Hf3 Li2 Mg2 N6 in R-3m
functional: r2SCAN, harmonic
lowest Γ-point optical phonon frequency (r2SCAN, negative if imaginary): 56 cm⁻¹
frequency of the top phonon branch at Γ at the r2SCAN level, ignoring LO-TO splitting: 706 cm⁻¹
lowest r2SCAN phonon frequency at zone-boundary points q = G/2 (negative if imaginary): 35 cm⁻¹
r2SCAN most negative phonon frequency (0 if no imaginary modes): 0 cm⁻¹
upper limit of the r2SCAN phonon spectrum: 716 cm⁻¹
mode-averaged phonon frequency ω_avg from the r2SCAN meta-GGA: 386 cm⁻¹

B2O3 (diboron trioxide) in Ia-3
functional: r2SCAN, harmonic
lowest Γ-point optical phonon frequency (r2SCAN, negative if imaginary): -87 cm⁻¹
frequency of the top phonon branch at Γ at the r2SCAN level, ignoring LO-TO splitting: 1523 cm⁻¹
lowest r2SCAN phonon frequency at zone-boundary points q = G/2 (negative if imaginary): -71 cm⁻¹
r2SCAN most negative phonon frequency (0 if no imaginary modes): -87 cm⁻¹
upper limit of the r2SCAN phonon spectrum: 1608 cm⁻¹

Al4 Fe4 Mn1 Ni1 in R3m
functional: r2SCAN, harmonic
lowest Γ-point optical phonon frequency (r2SCAN, negative if imaginary): 95 cm⁻¹
frequency of the top phonon branch at Γ at the r2SCAN level, ignoring LO-TO splitting: 361 cm⁻¹
lowest r2SCAN phonon frequency at zone-boundary points q = G/2 (negative if imaginary): 27 cm⁻¹
upper limit of the r2SCAN phonon spectrum: 375 cm⁻¹

B14 Li2 Sr1 in P4/mbm
functional: r2SCAN, harmonic
lowest Γ-point optical phonon frequency (r2SCAN, negative if imaginary): 105 cm⁻¹
frequency of the top phonon branch at Γ at the r2SCAN level, ignoring LO-TO splitting: 1232 cm⁻¹
lowest r2SCAN phonon frequency at zone-boundary points q = G/2 (negative if imaginary): 82 cm⁻¹
r2SCAN most negative phonon frequency (0 if no imaginary modes): 0 cm⁻¹
upper limit of the r2SCAN phonon spectrum: 1233 cm⁻¹
mode-averaged phonon frequency ω_avg from the r2SCAN meta-GGA: 600 cm⁻¹

Ba2 Ni7 S2 Sb8 Sc8 in P-4m2
functional: r2SCAN, harmonic
lowest Γ-point optical phonon frequency (r2SCAN, negative if imaginary): 27 cm⁻¹
frequency of the top phonon branch at Γ at the r2SCAN level, ignoring LO-TO splitting: 264 cm⁻¹
lowest r2SCAN phonon frequency at zone-boundary points q = G/2 (negative if imaginary): 11 cm⁻¹
r2SCAN most negative phonon frequency (0 if no imaginary modes): 0 cm⁻¹
upper limit of the r2SCAN phonon spectrum: 267 cm⁻¹
mode-averaged phonon frequency ω_avg from the r2SCAN meta-GGA: 171 cm⁻¹

O6 Te1 Y2 in P42/mnm
functional: r2SCAN, harmonic
lowest Γ-point optical phonon frequency (r2SCAN, negative if imaginary): 73 cm⁻¹
frequency of the top phonon branch at Γ at the r2SCAN level, ignoring LO-TO splitting: 759 cm⁻¹
lowest r2SCAN phonon frequency at zone-boundary points q = G/2 (negative if imaginary): -27 cm⁻¹
r2SCAN most negative phonon frequency (0 if no imaginary modes): -27 cm⁻¹
upper limit of the r2SCAN phonon spectrum: 759 cm⁻¹

Cu2ZnGeO4 in I-42d
functional: r2SCAN, harmonic
lowest Γ-point optical phonon frequency (r2SCAN, negative if imaginary): 32 cm⁻¹
frequency of the top phonon branch at Γ at the r2SCAN level, ignoring LO-TO splitting: 813 cm⁻¹
lowest r2SCAN phonon frequency at zone-boundary points q = G/2 (negative if imaginary): 20 cm⁻¹
r2SCAN most negative phonon frequency (0 if no imaginary modes): 0 cm⁻¹
upper limit of the r2SCAN phonon spectrum: 831 cm⁻¹
mode-averaged phonon frequency ω_avg from the r2SCAN meta-GGA: 342 cm⁻¹

CaThGe3O9 in R-3
functional: r2SCAN, harmonic
lowest Γ-point optical phonon frequency (r2SCAN, negative if imaginary): 69 cm⁻¹
frequency of the top phonon branch at Γ at the r2SCAN level, ignoring LO-TO splitting: 736 cm⁻¹
lowest r2SCAN phonon frequency at zone-boundary points q = G/2 (negative if imaginary): 32 cm⁻¹
r2SCAN most negative phonon frequency (0 if no imaginary modes): 0 cm⁻¹
upper limit of the r2SCAN phonon spectrum: 743 cm⁻¹
mode-averaged phonon frequency ω_avg from the r2SCAN meta-GGA: 384 cm⁻¹

CaPd5 in P6/mmm
functional: r2SCAN, harmonic
lowest Γ-point optical phonon frequency (r2SCAN, negative if imaginary): 52 cm⁻¹
frequency of the top phonon branch at Γ at the r2SCAN level, ignoring LO-TO splitting: 273 cm⁻¹
lowest r2SCAN phonon frequency at zone-boundary points q = G/2 (negative if imaginary): 31 cm⁻¹
r2SCAN most negative phonon frequency (0 if no imaginary modes): 0 cm⁻¹
upper limit of the r2SCAN phonon spectrum: 290 cm⁻¹
mode-averaged phonon frequency ω_avg from the r2SCAN meta-GGA: 137 cm⁻¹

Rb2Te3 in Immm
functional: r2SCAN+rVV10, harmonic
lowest Γ-point optical phonon frequency (r2SCAN, negative if imaginary): 35 cm⁻¹
frequency of the top phonon branch at Γ at the r2SCAN level, ignoring LO-TO splitting: 137 cm⁻¹
lowest r2SCAN phonon frequency at zone-boundary points q = G/2 (negative if imaginary): -14 cm⁻¹
r2SCAN most negative phonon frequency (0 if no imaginary modes): -14 cm⁻¹
upper limit of the r2SCAN phonon spectrum: 151 cm⁻¹

Ti3N4 (trititanium tetranitride) in P63/m
functional: r2SCAN, harmonic
lowest Γ-point optical phonon frequency (r2SCAN, negative if imaginary): -102 cm⁻¹
frequency of the top phonon branch at Γ at the r2SCAN level, ignoring LO-TO splitting: 838 cm⁻¹
lowest r2SCAN phonon frequency at zone-boundary points q = G/2 (negative if imaginary): -39 cm⁻¹
r2SCAN most negative phonon frequency (0 if no imaginary modes): -102 cm⁻¹
upper limit of the r2SCAN phonon spectrum: 868 cm⁻¹

RhPt6Ge in Fm-3m
functional: r2SCAN, harmonic
lowest Γ-point optical phonon frequency (r2SCAN, negative if imaginary): -17 cm⁻¹
frequency of the top phonon branch at Γ at the r2SCAN level, ignoring LO-TO splitting: 210 cm⁻¹
lowest r2SCAN phonon frequency at zone-boundary points q = G/2 (negative if imaginary): 26 cm⁻¹
r2SCAN most negative phonon frequency (0 if no imaginary modes): -17 cm⁻¹
upper limit of the r2SCAN phonon spectrum: 210 cm⁻¹

Mg6 Nb5 O21 P1 in Cm
functional: r2SCAN, harmonic
lowest Γ-point optical phonon frequency (r2SCAN, negative if imaginary): -17 cm⁻¹
frequency of the top phonon branch at Γ at the r2SCAN level, ignoring LO-TO splitting: 1085 cm⁻¹
lowest r2SCAN phonon frequency at zone-boundary points q = G/2 (negative if imaginary): -37 cm⁻¹
r2SCAN most negative phonon frequency (0 if no imaginary modes): -37 cm⁻¹
upper limit of the r2SCAN phonon spectrum: 1122 cm⁻¹

Cl32 Cs15 I16 Li1 Pd8 in Cm
functional: r2SCAN, harmonic
lowest Γ-point optical phonon frequency (r2SCAN, negative if imaginary): -47 cm⁻¹
frequency of the top phonon branch at Γ at the r2SCAN level, ignoring LO-TO splitting: 337 cm⁻¹
r2SCAN most negative phonon frequency (0 if no imaginary modes): -47 cm⁻¹
upper limit of the r2SCAN phonon spectrum: 341 cm⁻¹

Al1 As2 Tl1 in I-42d
functional: r2SCAN, harmonic
lowest Γ-point optical phonon frequency (r2SCAN, negative if imaginary): 44 cm⁻¹
frequency of the top phonon branch at Γ at the r2SCAN level, ignoring LO-TO splitting: 354 cm⁻¹
lowest r2SCAN phonon frequency at zone-boundary points q = G/2 (negative if imaginary): 34 cm⁻¹
r2SCAN most negative phonon frequency (0 if no imaginary modes): 0 cm⁻¹
upper limit of the r2SCAN phonon spectrum: 368 cm⁻¹
mode-averaged phonon frequency ω_avg from the r2SCAN meta-GGA: 176 cm⁻¹

Cs1 Nb1 O6 Te1 in Imma
functional: r2SCAN, harmonic
lowest Γ-point optical phonon frequency (r2SCAN, negative if imaginary): -99 cm⁻¹
frequency of the top phonon branch at Γ at the r2SCAN level, ignoring LO-TO splitting: 896 cm⁻¹
lowest r2SCAN phonon frequency at zone-boundary points q = G/2 (negative if imaginary): -91 cm⁻¹
r2SCAN most negative phonon frequency (0 if no imaginary modes): -99 cm⁻¹
upper limit of the r2SCAN phonon spectrum: 907 cm⁻¹